Within vdW-DF2, acetic acid adsorbed on bare Cu(111) (coverage 1.14 per nm², intact) is found to have a shortest bond from adsorbate O to surface Cu of 2.33 Å.